Calculated properties

With HSE06 on r²SCAN geometries, we obtain for the P63mc phase of ZnO incorporating 2.6×10²¹ P atoms per cm³ in place of 6.25% of its Zn atoms (neutral dopants repeated periodically, r2SCAN lattice constants of the undoped host, site symmetry m (Cs), SOC neglected) (remark: this method missed its lab check) a conductivity effective mass along c (pristine host, rigid-band model, same electron density) of 0.538 m_e and an optical mass tensor component normal to c for undoped host bands rigidly filled to the same electron density of 0.557 m_e.
Calculations on hexagonal wurtzite-phase CdS, space group P6₃mc (No. 186), with Al on 6.25% of the Cd sites (1.2×10^21 cm^-3) (neutral dopants in a periodic supercell, lattice constants fixed at the undoped r2SCAN+rVV10 values, without SOC) with DFT-r2SCAN (remark: the same calculation in HSE06 missed its lab check) yield a conductivity effective mass along c (pristine host, rigid-band model, same electron density) of 0.487 m_e and an optical mass tensor component normal to c for undoped host bands rigidly filled to the same electron density of 0.519 m_e.
With LAK on r²SCAN geometries, we obtain for InN (P63mc) with Ge on 6.25% of the In sites (2.0×10²¹ cm⁻³) (periodic array of neutral dopants, at the undoped r2SCAN lattice, no spin-orbit coupling) (remark: the same calculation in HSE06 missed its lab check) a conductivity effective mass along c (pristine host, rigid-band model, same electron density) of 0.532 m_e and an optical mass tensor component normal to c for undoped host bands rigidly filled to the same electron density of 0.569 m_e.